First-principles data

* Sc<sub>2</sub>InAl<sub>3</sub>N<sub>6</sub> [P31m, #157], (10-10)-oriented surface, film thickness 9.8 Å: PET-OMat-S (machine-learned potential) surface energy σ 1.32 J m⁻²
* HfVO<sub>4</sub> [I4<sub>1</sub>md, #109], (110)-oriented surface, film thickness 4.7 Å: DFT (r2SCAN) valence band maximum below the vacuum level 5.15 eV
* CuAu<sub>2</sub> [C2/c, #15], (001)-oriented surface, film thickness 4.6 Å: DFT (PBEsol) surface energy σ 1.07 J m⁻²
* cobalt monoboride (CoB) [Pnma, #62], (001)-oriented surface, film thickness 7.8 Å: SevenNet-0 (machine-learned potential) surface energy σ 2.60 J m⁻²